Simulation summary

According to r2SCAN, rhombohedral Sr6BiAlB6O18 (R-3) (600 K) has a phonon frequency at which cumulative κ$_{lat}$ reaches 50% of the total of 51 cm^-1 and a phonon frequency at which cumulative κ$_{lat}$ reaches 90% of the total of 195 cm^-1.

According to HSE06 + SOC, holes in CdBeS$_2$ (I-42d) has a (S²σ/τ)_max at T = 300 K of 15 ×10¹⁰ W/(m K² s), a (S²σ/τ)_max at T = 600 K of 45 ×10¹⁰ W/(m K² s) and a (S²σ/τ)_max at T = 900 K of 66 ×10¹⁰ W/(m K² s).

According to r²SCAN+U, CuCr$_4$O$_{12}$ (C2) has a closest Cr–O contact distance of 1.57 angstrom and a closest Cu–O contact distance of 2.02 angstrom.

At the r2SCAN level, La$_2$O$_2$(SeO$_4$) (C2/c) (temp. 300 K) shows a phonon frequency at which cumulative κ$_{lat}$ reaches 50% of the total of 61 cm^-1 and a phonon frequency at which cumulative κ$_{lat}$ reaches 90% of the total of 197 cm^-1.

According to r2SCAN, Ba$_3$CaRhO$_6$ (R-3c) has a closest Rh–O contact distance of 2.05 angstrom, a closest Ca–O contact distance of 2.35 angstrom and a closest Ba–O contact distance of 2.70 angstrom.

According to r²SCAN + SOC, K$_2$U$_2$O$_7$ (P2$_1$/c) has an intrinsic charge-carrier density (n$_i$, 900 K) of 3.8e+16 per cm³.

According to r2SCAN, CaCdGe (P-62m) has a mean α$_L$ (1000 K) of 18.6 ×10⁻⁶ K⁻¹.

According to r²SCAN+U, Ca2AlCrO5 (Ima2) (at 300 K) has a median free path of the heat carriers of 24 nm, a median phonon group velocity (heat-carrying modes) of 4.0 km s⁻¹ and a median phonon lifetime (heat-carrying modes) of 4.9 ps.

At the r²SCAN + SOC level, holes in alpha-CsPbCl$_3$ shows an absolute Seebeck coefficient S(T = 300 K) at doping level N = 1e+18 cm⁻³ of 269 uV/K, an absolute Seebeck coefficient S(T = 300 K) at doping level N = 1e+19 cm⁻³ of 105 uV/K and an absolute Seebeck coefficient S(T = 300 K) at doping level N = 1e+20 cm⁻³ of 31 uV/K.

At the r2SCAN level, Ba$_3$W$_2$O$_9$ (R-3m) (remark: has imaginary modes) shows an optical permittivity ε$_{opt}$ of 4.49, an index of refraction of 2.12, a n$_{max}$ − n$_{min}$ of 0.133, a reflectance in the transparent region below the gap of 0.129, an electronic dipole polarizability of 25.5 Å³ per formula unit and an ω$_{LO}$,max of 882 cm^-1.

At the HSE06 + SOC level, electrons in Ca(OH)2 (P21/c) shows an absolute Seebeck coefficient S(T = 900 K) at doping level N = 1e+18 cm⁻³ of -543 uV/K, an absolute Seebeck coefficient S(T = 900 K) at doping level N = 1e+19 cm⁻³ of -346 uV/K and an absolute Seebeck coefficient S(T = 900 K) at doping level N = 1e+20 cm⁻³ of -163 uV/K.

According to r2SCAN, Na$_3$RuH$_7$ (P4$_2$/mnm) has a vibrational Helmholtz free energy at 50 K of 137 meV/atom, a vibrational Helmholtz free energy at 100 K of 135 meV/atom, a vibrational Helmholtz free energy at 200 K of 127 meV/atom, a vibrational Helmholtz free energy at 298 K of 113 meV/atom, a vibrational Helmholtz free energy at 600 K of 45 meV/atom and a vibrational Helmholtz free energy at 1000 K of -89 meV/atom.